Computed values

## Si(111):H with one H per top Si, etch step (*Si)SiH2F + HF(g) → *SiH + SiH2F2(g) (HF breaking the last Si-Si back bond), A = 1.15 nm² per surface cell
RPBE//r²SCAN+rVV10 results
remark: not checked against measurements
E_ads before reaction (negative = bound): -0.08 eV
reaction energy from the separated reactants to the separated products: -1.34 eV
energy of the adsorbed product state with respect to the separated reactants: -1.27 eV
reaction energy of the product desorption step: -0.07 eV

## amorphous SiO₂ (4.1 OH/nm²), etch step (*O)3Si(OH) + HI(g) → (*O)3SiI + H2O(g) (HI replacing OH), Si site with initial Si–O bond lengths of 1.59, 1.61, 1.64 and 1.65 Å, cell area 1.45 nm²
HSE06-D3(BJ)//r²SCAN+rVV10 results
remark: not checked against measurements; one patch of a glass that a learned potential made; one site of one small amorphous model; the surface is metastable, as it has a lower form
E_ads before reaction (negative = bound): -0.42 eV
reaction energy from the separated reactants to the separated products: 0.65 eV
energy of the adsorbed product state with respect to the separated reactants: 0.03 eV
reaction energy of the product desorption step: 0.62 eV